model structure 3 for the SiO2-on-Si(001) system, O atom (bonded to 2 Si at 1.61 to 1.62 Å with an angle of 155°; 4.1 Å from the defect's centre; 0.3 Å into the amorphous SiO2 from the interface) at a Si vacancy with added 3 H (charge 0; spin moment 1 μB; 3.3 Å into the Si from the interface) in a stack | r2SCAN ΔSCF on HSE06 geometries (remark: atoms' shifts narrowly missed their lab check; one small model of the interface; the mean of any spin-split line) | oxygen 1s binding energy minus its average over the interior of the amorphous SiO2 lacking the defect -0.97 eV
Ti-O bond breaking by HF2⁻(aq) in TiO2 modeled as a Ti(OH)3-OTi(OH)3 cluster, 2 additional explicit waters, etchant concentration 1 mol/L, via initial coordination of the entering group to the metal | LC-ωPBE-D3(BJ)/SMD//B3LYP-D4 (remark: this method missed its lab check; the change with temperature is unreliable; the metal has fewer neighbors than in many solids, so may react far more easily than its film; the metal may hold too few waters; ωB97M-V's barriers on metals are below measured ones; forms with a further bridge, which can be much lower, were left out) | log10 of the Eyring rate constant per bond (s⁻¹) at 80 °C and 1 M etchant 6.5
short-circuited capacitor of tetragonal P4mm PbZr0.5Ti0.5O3(001) with O-terminated IrO2(101) electrodes, 11 cation planes thick, ending in PbO, ordered alloy, rutile IrO2 strained to fit the film, single domain, at the interface that the polarization points toward | r2SCAN+rVV10 (remark: not checked against measurements; the electrode is strained by up to 5.9%; an interface reacted) | distance between the film's outermost cation plane and the first electrode plane 1.71 Å | buckling Δz of the first electrode plane 0.36 Å | area-normalized Bader charge of the adjacent half-electrode -2.90 e/nm² | average Bader charge per O atom in the film's outermost O layer -1.19 e | max. height of film O above the film's terminating cation layer -0.07 Å
InGaZnO4 (space group P2/m), Co on Ga's site, Ga and Zn ordered in rows, charge -1, spin 3/2, about Cs symmetry, nucleus: Co with 5 O at 2.00 to 2.26 Å, part of the defect and with the most spin | DD-PBE0 on HSE06 geometries (remark: transition-metal guests' couplings missed their lab check; the orbital term is left out, and may be large) | isotropic HFC a_iso for cobalt-59 -158 MHz | ⁵⁹Co dipolar hyperfine term A_dip (A_∥ = A_iso + 2A_dip) -12.3 MHz
transition state for gas-phase ligand exchange between GeCl3CH3 and Al(CH3)3 to give GeCl2(CH3)2 and Al(CH3)2Cl, S = 0 pathway | ωB97X-D3(BJ) | magnitude of the imaginary wavenumber 117 1/cm | Hirshfeld partial charge summed over the first reactant's atoms 0.01 e
vapor-phase protonolysis of Ir(acac)(CO)2 with CH3SH, yielding Ir(CH3S)(CO)2 + 4-hydroxypent-3-en-2-one, Hacac: acetylacetone (enol), acac: acetylacetonate | transition-state theory with Eckart tunneling on PBE0-D3(BJ)//ωB97X-D3(BJ) (remark: the same calculation in ωB97M-V missed its lab check on rates; in ωB97M-V at 300 °C it's limited by the products' separation, so only an upper bound; part of the path wasn't followed, so the barrier may be higher) | log₁₀ of the rate coefficient in cm³ molecule⁻¹ s⁻¹ at 100 °C in the high-pressure limit -20.9 | log₁₀ of the rate coefficient in cm³ molecule⁻¹ s⁻¹ at 200 °C in the high-pressure limit -18.2 | log₁₀ of the rate coefficient in cm³ molecule⁻¹ s⁻¹ at 300 °C in the high-pressure limit -16.5 | log₁₀ of the rate coefficient in cm³ molecule⁻¹ s⁻¹ at 400 °C in the high-pressure limit -15.7
CH3CHI* on Pt(111) | r2SCAN+rVV10//rev-vdW-DF2 (remark: the same calculation in rev-vdW-DF2 missed its lab check) | formation energy (gas-phase references: CH4, HI, H2) 0.08 eV
interstitial oxygen near the interface between amorphous Al2O3 and bixbyite In2O3(001), 7.5 Å into the bixbyite In2O3 from interface 1, bonded to 1 In + 2 O at charge +2, bonded to 4 In at charge -2 | hybrid DFT (HSE06) (remark: one site in one model) | spin-only total magnetic moment of the supercell, charge state +2 0.00 Bohr magnetons | shortest interatomic distance from the O atom to a bonded neighbor, O, charge state +2 1.400 Å | intrinsic atomic orbital (IAO) partial charge of O in charge state +2 -0.01 e
amorphous oxide of Ga and Zn in the atomic ratio 5:1, O atom (neighbours Ga at 1.87 Å (which has 4 O), Ga at 1.87 Å (4 O), Zn at 1.97 Å (4 O); 2.53 Å from the defect) at an O vacancy (charge 0; the missing O was bonded to 2 Ga and 1 Zn; nearest metals Ga at 1.4 Å, Ga at 1.6 Å, Zn at 2.3 Å, Ga at 2.8 Å and Ga at 3.2 Å) | HSE06 ΔSCF on r2SCAN geometries (remark: not checked against measurements; a learned potential made the glass) | O 1s XPS binding energy shift vs. the mean over O atoms in the defect-free film 0.40 eV
substitutional Pt at the Si site 5.1 Å below the Si/Ti-terminated Ti5Si3(0001) surface | r2SCAN+rVV10 on rescaled rev-vdW-DF2 geometries (remark: the same calculation in rev-vdW-DF2 missed its lab check on pure metals; the slab may have a lower magnetic state) | Pt_Si defect formation energy with chemical potentials from solid Pt and solid Si 0.44 eV
Al7BN8 (space group Cm), interstitial Ar, an ordered alloy, in the growth that favours it most, with chemical potentials relative to the elements of 0 eV for Ar | r2SCAN with HSE06 band edges (remark: a lower state may be missing; an unsure finite-size correction; not checked against measurements) | energy of formation for net charge +4 with the electron chemical potential at the VBM 1.84 eV
rutile cell of 16 TiO2 formula units in which 1 Ga and 1 Sb occupy Ti sites, lowest-energy configuration found, zero stress, space group Fmm2 | DFT (PBEsol) (remark: not checked against measurements; its symmetry isn't settled) | lowest zone-center optical phonon frequency of the 48-atom cell without LO-TO splitting 16 1/cm | Gamma-point frequency of the top optical branch (48-atom cell, nonanalytic term omitted) 791 1/cm
MgAl2O4 (space group Fd-3m), spinel structure, in tension along [100], other stresses relaxed | DFT (r2SCAN) | Al-O bond length (most elongated bond of this type) under a tensile strain of 0% 1.916 Å | Al-O bond length (most elongated bond of this type) under a tensile strain of 1% 1.926 Å | Al-O bond length (most elongated bond of this type) under a tensile strain of 2.5% 1.942 Å | Al-O bond length (most elongated bond of this type) under a tensile strain of 5% 1.972 Å | Al-O bond length (most elongated bond of this type) under a tensile strain of 7.5% 2.007 Å | Al-O bond length (most elongated bond of this type) under a tensile strain of 10% 2.047 Å
H-covered Si(110) with one adatom bound to each topmost Si, etch step (*Si)Si(OH)3 + H2O(g) + H2O(g) → *SiH + H2O(g) + Si(OH)4(g) (H2O breaking the last Si-Si back bond, with a second H2O as the proton's relay; once the site has reacted with 2 H2O), cell area 1.25 nm² | rev-vdW-DF2//r2SCAN+rVV10 (remark: r2SCAN+rVV10 missed its lab check on barriers; a lower path may exist; in some methods the barrier is that of a needless saddle; the relay never takes the proton) | intrinsic activation barrier (referenced to the adsorbed reactants) 1.31 eV | transition-state energy relative to the separated reactants 0.31 eV | overall barrier height (greatest energy of any state above any preceding one, desorption steps included) 1.31 eV
periclase (MgO), titanium on the magnesium site adjacent to an oxygen vacancy, ground-state configuration in each charge state | DD-r2SCAN (remark: not checked against measurements) | (+1/0) defect level above the top of the valence band 5.64 eV | rate of change with pressure of E_T − E_V for the (+1/0) level 7 meV/GPa | linear pressure coefficient of E_CBM − ε(+1/0) 57 meV/GPa
TiSi2 (space group Cmcm), free-standing 1.07 nm thick (001) film, conduction along [100] at 300 K, 6 atomic planes thick | RPBE on rescaled r2SCAN geometries (remark: not checked against measurements) | ballistic Landauer conductance per width 5.57 G₀/nm | ballistic Landauer conductance per cross-sectional area G/A 0.399 ×10¹⁵ S/m² | ratio of ballistic conductance per cross-sectional area to that of the bulk 1.12 | σ/σ_bulk (same constant τ) 1.06